Calculations on the (100) surface of Cu3Se2S (space group Cmcm) with DFT (r2SCAN) yield a work function of 5.50 eV. Calculations on Bi4SnTe7 (space group P-3m1) with optB86b-vdW yield an energy of formation of -0.24 eV/atom. When it is measured, the formation enthalpy is -255.8 kJ/mol (298 K, EMF). With PBE0, we obtain for NaAuF4 (space group I4/mcm) (remark: without LO-TO splitting) a top optical phonon of 597 cm-1. With DFT (r2SCAN), we obtain for CdMg30O32Zn (space group P4/mmm) a volume of 9.4 Å³/atom. Calculations on the GeTe3Y4(201) surface (space group Cmmm) with r2SCAN+rVV10 yield a surface energy of 0.69 J/m2. Calculations on IrSeSn (space group P21/c) with DFT (r2SCAN) yield an energy of formation of -0.46 eV/atom. Calculations on Fe2La2Te5 (space group Cmc21) with DFT (r2SCAN) yield an energy of formation of -1.04 eV/atom. With r2SCAN+rVV10, we obtain for O11SrTa4 (space group P6322) a net moment of 0.00 μB/atom. With G0W0 from r2SCAN, we obtain for N2TiW (space group P4/mmm) a lifetime of electrons at 2 eV by G0W0 of 3.0 fs, an inelastic mean free path of electrons at 2 eV by G0W0 of 0.9 nm, an inelastic mean free path of electrons at 5 eV by G0W0 of 0.6 nm, a lifetime of holes at 2 eV by G0W0 of 4.0 fs and an inelastic mean free path of holes at 2 eV by G0W0 of 3.7 nm. With PBEsol+U+V (U and V by linear response), we obtain for FeGe2MgO6 (space group C2/c) (element: Fe) a largest moment of an atom by PBEsol+U+V of 3.45 μB. Calculations on AuTe3Y4 (space group Cmmm) with r2SCAN+rVV10 yield a free path beyond which half of the heat is carried at 300 K by the Boltzmann equation in r2SCAN of 24.6 nm, a share of the heat-carrying phonons' scattering that is by four-phonon collisions at 300 K by the Boltzmann equation in r2SCAN of 11.2 % and a rise in the lattice thermal conductivity in r2SCAN with dispersion forces at 300 K with one isotope of each element of 1.77 %. Calculations on ScSe3Sm (space group Pnma) with hybrid DFT (HSE06) (remark: 4f levels left out) yield a computed band gap of 2.22 eV.